First-principles data

amorphous In-Ga mixed oxide with a molar In-to-Ga ratio of 1:5, O atom (bonded to 1 In and 2 Ga; 3.01 Å from the defect) (the lower in coupling of 2 such) at interstitial H (charge -1; as H on metal; nearest metals Ga at 1.5 Å, In at 2.5 Å, Ga at 2.8 Å, Ga at 2.9 Å and Ga at 3.2 Å) by HSE06 on r²SCAN geometries (remark: such values missed their lab check; a learned potential made the glass; usually not the lowest form at this charge) -> nuclear quadrupole coupling constant C_Q of ¹⁷O 5.49 MHz
monoclinic ZrO₂, complex formed by a C dopant on an O site and a Si dopant on a Zr site, charge +1, spin 1/2, on the O site with 4 Zr at a mean 2.21 Å, about C1 symmetry, nucleus: O with 1 Si at 1.65 Å and 2 Zr at 2.13 to 2.20 Å, 2.68 Å from the atom with the most spin by hybrid DFT (HSE06) (remark: this charge is never the stable one) -> oxygen-17 hyperfine interaction tensor eigenvalue closest to zero -2.40 MHz, ¹⁷O principal hyperfine coupling constant (middle by magnitude) -2.80 MHz, largest-magnitude principal value of the ¹⁷O hyperfine tensor -7.27 MHz, core spin-polarisation contribution to A_iso(¹⁷O) 1.01 MHz
gas-phase dissociative electron attachment e⁻ + PtCpMe3 → PtMe3⁻ + Cp by ωB97M-V//ωB97X-D3(BJ) (remark: not checked against measurements) -> thermochemical reaction threshold ΔE(0 K) 1.25 eV
melt-quenched amorphous InGaZnO₄ (quench rate 3 K/ps), O atom (bonded to 1 In, 1 Ga and 1 Zn; 2.51 Å from the defect) at an O vacancy holding two H (charge +2; as one H on metal and a hydroxyl; the missing O was bonded to 2 In and 2 Zn; nearest metals In at 2.1 Å, In at 2.1 Å, Zn at 2.2 Å, Zn at 2.5 Å and Ga at 3.4 Å) by HSE06 on r²SCAN geometries (remark: such values missed their lab check; a learned potential made the glass) -> nuclear quadrupole coupling constant C_Q of ¹⁷O 4.67 MHz
short-circuited Re(0001)/ZrO₂(111)/Re(0001) capacitor with a polar Pca2_1 film, 6 cation planes thick, hcp Re strained to fit the film, abrupt single-domain model, polarization counted from cubic fluorite, planes counted from the interface that the polarization points away from by r²SCAN+rVV10 (remark: not checked against measurements) -> out-of-plane component of the cation–anion relative polar displacement for cation layer 1 0.15 angstrom, out-of-plane component of the cation–anion relative polar displacement for cation layer 2 0.17 angstrom, out-of-plane component of the cation–anion relative polar displacement for cation layer 3 0.16 angstrom, out-of-plane component of the cation–anion relative polar displacement for cation layer 4 0.16 angstrom, out-of-plane component of the cation–anion relative polar displacement for cation layer 5 0.16 angstrom, out-of-plane component of the cation–anion relative polar displacement for cation layer 6 0.14 angstrom
α-quartz SiO₂, complex formed by a Ge dopant on a Si site and Na in an interstitial position, spin magnetic moments of 1 and 0 μB in charge states 0 and -1, respectively, metastable in charge state -1 by hybrid DFT (HSE06) (remark: one charge is never the lowest (negative U)) -> configuration-coordinate difference ΔQ between the q = 0 and q = -1 equilibrium geometries 3.23 amu^½ Å, largest atomic displacement between the 0 and -1 charge states 0.37 angstrom
gaseous InMe3(C2H4), name: (ethylene)trimethylindium by binary-encounter-Bethe (BEB) theory on G0W0 levels//ωB97X-D3(BJ) (remark: this method missed its lab check) -> maximum of the total ionization cross section σ_ion(E) for electron collisions 20.5 Å²
anatase TiO₂ co-doped with 1 Dy and 1 Ta on Ti sites per 16 formula units, lowest-energy config. found, stress = 0, SG P1, ideal anatase axes, a ≤ b, single domain, const. strain, T = 0 K by r²SCAN+rVV10 with PBEsol's Born charges and ε∞ (remark: this method missed its lab check; the cell is polar, so this may be a frozen ferroelectric's response) -> isotropic average of the static dielectric tensor 47.0, static dielectric constant along a 53.9, b-axis static k value 60.1, static εr along c 27.1
alpha-quartz GeO₂ in P3₁21, Cu in an interstitial position, at the energy minimum of the migration path by DFT (r2SCAN) (remark: a rival form or path lies close; the supercell may bias an open shell's anisotropy; not checked against measurements) -> lowest principal value of the elastic dipole tensor for q = +2, EF = E_VBM (positive = expansive) -1.3 eV, middle eigenvalue of the elastic dipole tensor, charge state +2, EF at the valence band maximum (positive for lattice expansion) 0.1 eV, most positive principal value of the elastic dipole tensor for charge state +2, Fermi level pinned at the VBM (positive for an expansive defect) 4.6 eV
the Pd adatom on Si-terminated MnP-type PdSi(001), ideal cut, lowest-energy termination by DFT (r2SCAN) (remark: not checked against measurements; its lowest form is 2 × Si vacancy plus 2 × Si adatom plus Pd adatom; a lower path may exist; a lower form of the defect may exist; may depend on the cell's size; this ideal face wouldn't be stable in equilibrium) -> Vineyard attempt frequency across [010] 27 THz, imaginary frequency of the transition state across [010] (absolute value) 1.7 THz
cubic ScAl intermetallic in Pm3̄m, vacancy-assisted Ru migration, occupying the Al lattice site, associated with a missing Al atom by DFT (r2SCAN) (remark: not checked against measurements; the whole cell distorts, so it may depend on the cell's size; an upper bound; activation energies built on it missed their lab check) -> barrier to long-range 3D migration 2.90 eV, E_saddle,max (solute hops) − E_min (solute–vacancy pair) 2.71 eV
Cr_1 on Pd(100) by r²SCAN+rVV10 (remark: this method missed its lab check on barriers; the slab's magnetism may be an artefact) -> minimum activation energy for surface diffusion by hopping 0.688 eV, adatom–surface atom exchange barrier, Eex 0.663 eV